Simulation summary

According to PBE+D3, Hg2S3SeZn2 (space group Pm) (at the lattice parameters of Cd2Zn2S3Se) (remark: doubtful: the gap is so narrow that the bands may be crossed or inverted) has a calculated E_g (direct) of 0.111 eV.
According to PET-MAD-S 1.6 (machine-learned potential), Au5Pd3Sn8 (space group P-3m1) (+1.5% biaxial strain in the (0001) plane) has a ΔE vs. the undeformed cell of 4.492 meV per atom and a mean in-plane stress σ_∥ (positive = tensile) of 2.151 GPa.
Experiment gives Fe3Si (Fm-3m) a saturation moment per atom of 1.21 μB (D0_3 (AlFe3 type), 6.5 K). At the PBE level, D03 triiron silicide shows a net spin moment of 1.26 μB/atom.
At the r2SCAN level, Se4VW (space group P-6m2) (at the lattice parameters of WMoSe4) shows a maximum local spin moment of 1.075 μB.
At the PBE level, γ-Li3AsO4 (space group Pnma) (+0.75% biaxial strain in the (001) plane) shows a largest As–ligand distance in the first coordination shell of 1.730 Å and a (001) out-of-plane strain of -0.575 %.
At the PBEsol level, a two-dimensional structure of Bi2SSeTe (+1.5% in-plane biaxial strain) shows a calculated E_g (direct) of 1.296 eV.
According to r2SCAN+rVV10, a sheet of Ge2SeTe (remark: doubtful) has an average electron effective mass of 0.60 m_e.
According to PBE, cubic strontium disilicide (remark: without LO-TO splitting) has a top zone-centre optical mode of 405 cm^-1.
According to SevenNet-0 (machine-learned potential), Hf2SnO6 (space group I4/mmm) has an atomic volume of 11.2 Å3/atom.
According to GFN1-xTB (tight binding), ordered AgBr0.5I0.5 (space group C2/m) (+1.2% shear deformation between [010] and [100]) has a direction-averaged hole mass m_h (harmonic mean) of 0.496 m_e, a ΔE vs. the undeformed cell of 0.267 meV per atom and a shear stress τ of 0.262 GPa.
According to WC, Mn2O4Sr (space group C2/c) (remark: doubtful: it includes the strain energy of another functional's geometry) has a formation energy of -2.24 eV atom⁻¹.
According to PBEsol, YLuAl2O6 (space group P21/c) has an average electron effective mass of 0.38 m_e.
According to SevenNet-0 (machine-learned potential), ordered In0.75Ga0.25As (space group P-43m) (remark: without LO-TO splitting) has a top zone-centre optical mode of 200 cm^-1.
According to PBEsol, O9Pb3Ti2Zr (space group Cmmm) has an a of 5.643 Å, a unit-cell parameter b of 16.92 Å, a c lattice constant of 4.016 Å, a crystal density of 8.251 g/cm³ and a mean NN distance of 2.088 Å.
According to PBE+D4+U, CPr3Zn (space group Pm-3m) (at the lattice parameters of Pr3CdC) has a calculated band-gap energy of 0.00 eV.
At the PBEsol level, Mg2PbPt (space group P6_3/mmc) (under 2 GPa) shows an atomic volume of 19.9 Å3/atom.
According to r2SCAN, C2CrTa (space group P4/mmm) has a calculated band-gap energy of 0.00 eV.
According to PBE, MgS2Sn (space group P4/mmm) has a DOS within ~0.2 eV of E_F of 0.059 states/eV per atom.
At the LDA level, Al6Cu2Ir (space group P2/m) (under 4 GPa) shows a calculated band-gap energy of 0.00 eV.
At the PBE level, CaIrSi3 (space group I4mm) shows an atomic volume of 17.7 Å3/atom.
According to rev-vdW-DF2, ZrSSe (space group P63mc) (at 1 GPa) has a DOS within ~0.2 eV of E_F of 0.248 states/eV per atom.
According to PBE, O4TaV (space group P-4m2) (remark: doubtful) has a maximum local spin moment of 1.841 μB.
According to PBEsol, C4Mo2TaW (space group P-6m2) has an a of 3.607 Å, a c lattice constant of 8.588 Å, a crystal density of 10.38 g/cm³ and a mean NN distance of 2.083 Å.
At the optB88-vdW level, Cs2CuInBr6 (space group P4/mmm) shows a DOS within ~0.2 eV of E_F of 0.157 states/eV per atom.
According to PET-OMat-S+D3(BJ) (machine-learned potential), CLiO2 (space group P2_1/c) has an atomic volume of 9.3 Å3/atom.
At the GFN1-xTB (tight binding) level, GeC4Si3 (space group P3m1) shows an atomic volume of 11.7 Å3/atom.
At the r2SCAN+D3(BJ) level, IIn2P (space group R3m) (under 1 GPa) shows a calculated band-gap energy of 0.82 eV.
At the r2SCAN level, ordered Ta0.5Nb0.5O2 (space group P2_1/c) (+3.6% biaxial strain parallel to (100)) shows an a of 5.610 Å, a unit-cell parameter b of 5.122 Å, a c lattice constant of 5.933 Å, a crystal density of 7.647 g/cm³, a mean NN distance of 2.051 Å and a min. Nb–1NN distance of 2.055 Å.
According to PBEsol+D3(BJ), CsTe2O6 (space group Fd-3m) has a DOS within ~0.4 eV of E_F of 0.072 states/eV per atom.
Measurements on GaAs (zincblende, F-43m) find a bulk modulus of 75.3 GPa. According to PBE, 2H-gallium arsenide has a bulk modulus of 60 GPa.
At the r2SCANh level, CaO6SrTiZr (space group P-42_1m) (remark: doubtful: it includes the strain energy of another functional's geometry) shows an energy relative to the ordered I-4 structure of 4.584 meV per atom.
At the GLLB-SC level, tetragonal scheelite INaO4 shows an average electron effective mass of 0.81 m_e.